Simulation summary

- MgO (Fm3̄m), Mg-site Sc complexed with interstitial H, charge +1, spin 1/2, about C3v symmetry, nucleus: Mg with 1 H at 1.88 Å and 6 O at 2.04 to 2.24 Å, 1.88 Å from the atom with the most spin, mean of 3 alike: DFT-HSE06 (remark: this charge is never the stable one; the isotropic part lacks core polarization) principal ²⁵Mg hyperfine value (smallest in size) 1.48 MHz, principal ²⁵Mg hyperfine value (middle in size) 3.01 MHz, principal ²⁵Mg hyperfine value (largest in size) 3.04 MHz